DFT results

ScAl7N8 (space group Cm), Au on Al's site, an ordered alloy, on the 2a site with 4 N neighbours at a mean 1.91 Å; DFT-HSE06; r_min(Au–N), charge state q = +4: 2.01 Å; off-centre displacement of the Au atom at charge +4: 0.68 Å; r_min(Au–N), charge state q = +1: 2.11 Å; off-centre displacement of the Au atom at charge +1: 0.32 Å; r_min(Au–N), charge state q = 0: 2.13 Å; off-centre displacement of the Au atom at charge 0: 0.30 Å